Simulation summary

r2SCAN meta-GGA predicts that Pd$_5$GaAs (P4/mmm, tetragonal) has a palladium 4d density of states at the Fermi energy per eV per palladium atom of 0.086, a gallium 4s density of states at the Fermi energy per eV per gallium atom of 0.036, a gallium 4p density of states at the Fermi energy per eV per gallium atom of 0.12, an arsenic 4s density of states at the Fermi energy per eV per arsenic atom of 0.013 and an arsenic 4p density of states at the Fermi energy per eV per arsenic atom of 0.18.